First-principles data

At the r²SCAN+rVV10 level, Ge8Sn3Te12Ti in Cm, no. 8 shows a calculated energy gap of 0.18 eV.
According to HSE06, Ga2S5Te in P1, no. 1 has a calculated energy gap of 2.44 eV.
At the r²SCAN+rVV10 level, As4Se8Si in P-4, no. 81 shows an elastic shear modulus of 9 GPa and a tensile modulus of 22 GPa.
At the r²SCAN+rVV10 level, Ca(OH)Cl (calcium chloride hydroxide) in P63mc, no. 186 shows a magnetic moment of 0.00 μ_B/atom.
According to r²SCAN, HoOs2(11-22) surface in P63/mmc, no. 194 has a workfunction of 3.94 eV.
According to r²SCAN, the (110) surface of Cu2As2O7 in C2/c has an IP of 6.92 eV.
According to r²SCAN, Ga16Hf6Pd7 in Fm-3m, no. 225 has a V/N of 16.2 Å³/atom.
At the rev-vdW-DF2 level, GeScTe4 in Cmc21, no. 36 shows a sliding barrier ΔE_slide of 7.86 meV/Å².